First-principles data

[r2SCAN+U] O4PuRb2 (I4/mmm, No. 139): maximum integrated spin magnetization within an atomic sphere = 1.87 Bohr magnetons
[r2SCAN+U] FeLaO6SrTi (F-43m, No. 216): maximum integrated spin magnetization within an atomic sphere = 3.97 Bohr magnetons
[r2SCAN+U+rVV10] BSCCO-2212 (Bi2CaCu2O8Sr2) (Ccc2, No. 37): maximum integrated spin magnetization within an atomic sphere = 0.56 Bohr magnetons, splitting between spin-up and spin-down bands averaged over the top 1 eV of filled states = 0.001 eV, mean spin-splitting energy over the first 1 eV of the unoccupied bands = 0.002 eV, energy of the lowest competing magnetic order relative to the lowest altermagnetic order = 0.0 meV per magnetic atom
[DFT-r2SCAN] Mg2Na3O6Rh (C2/m, No. 12): maximum integrated spin magnetization within an atomic sphere = 0.96 Bohr magnetons